Calculated properties

At the r2SCAN level, C on the O site complexed with a H interstitial defect in alpha-quartz silicon dioxide (P3221, no. 154) (C1-symmetric defect with net charge -1) shows a bond length C-H (at the defect) of 1.085 Å and a net spin moment of 0 μB.